Computed values

r²SCAN run on amorphous InGaZnO₄ with a low mass density of 5.24 g cm⁻³, O atom (bonded to 2 In and 2 Zn; 2.82 Å from the defect) at an O vacancy (charge 0; the missing O was bonded to 1 Ga and 3 Zn; nearest metals Ga at 1.6 Å, Zn at 1.7 Å, Zn at 2.5 Å, Zn at 2.6 Å and Zn at 3.7 Å) (remark: such values missed their lab check; a learned potential made the glass) finished: ¹⁷O quadrupole coupling constant (C_Q) = 3.51 MHz, quadrupole asymmetry parameter η = 0.52